{"formula": "AgCuIn", "sg": "I4mm", "xc": "RPA@r2SCAN", "remark": "doubtful: it includes the strain energy of another functional's geometry", "ΔEf [eV/atom]": 0.00}